Within r2SCAN on HSE06 geometries, the complex formed by a carbon vacancy defect and a vanadium-for-silicon substitution in 4H-SiC (#186) (4H polytype, charge +2, spin 1/2, on the hexagonal site of C and the quasi-cubic site of Si, about Cs symmetry, nucleus: V with 3 C at 1.93 to 2.06 Å, part of the defect and with the most spin) is found to have a spin-up minus spin-down electron count in the atom's Voronoi cell of 0.969 electrons.